First-principles data

We ran PBE on AsPTa2 (010) (space group #44) (3.4 Å thick layer) and found that its mean distance to the nearest neighbour is 2.462 Å, its distance between the film's outermost nuclei is 4.805 Å and its shortest distance between two atoms is 2.423 Å.
When the (11-20) surface of GaAl4As5 (space group R3m) (8.1 Å film) is calculated with PBE, the mean distance to the nearest neighbour is 2.460 Å, the distance between the film's outermost nuclei is 6.613 Å and the shortest distance between two atoms is 2.446 Å.